{"formula": "trigonal Mg32InBi26", "sg": "P-31m", "case": "(0001) face, slab: large", "xc": "DFT (r2SCAN)", "*NH3 adsorption energy ΔE from r2SCAN [eV]": -0.43}
{"formula": "trigonal Zr4GaPb2N2", "sg": "P3m1", "case": "(0001) face, slab: large", "xc": "DFT (r2SCAN)", "*NH3 adsorption energy ΔE from r2SCAN [eV]": -0.91}
{"formula": "cubic PdAsP", "sg": "P213", "case": "(100) face", "xc": "DFT (r2SCAN)", "*NH3 adsorption energy ΔE from r2SCAN [eV]": -0.77}
{"formula": "Ni8Zn8B", "sg": "I4/mmm", "case": "slab: large", "xc": "DFT (r2SCAN)", "remark": "−1.29 eV on another face", "*NH3 adsorption energy ΔE from r2SCAN [eV]": -1.00}
{"formula": "rhombohedral Ag2AuF", "sg": "R3m", "xc": "DFT (r2SCAN)", "remark": "−0.80 eV on another face", "*NH3 adsorption energy ΔE from r2SCAN [eV]": -1.50}